Computed values

Calculations on the neutral Ge self-interstitial (Ge$_{i}$) in ordered RhZn$_2$Ge$_{0.5}$Si$_{0.5}$ (P$\bar{6}$m2, #187) (relative to the pure elements, supercell of 32 atoms) with PET-OMat-S (machine-learned potential) yield an energy of formation of 1.57 eV. Calculations on the YLuO$_3$(0001) surface (R$\bar{3}$, #148) (5.0-Å-thick slab) with HISS (remark: doubtful: it includes the strain energy of another functional's geometry) yield a γ$_{surf}$ of 1.53 J/m².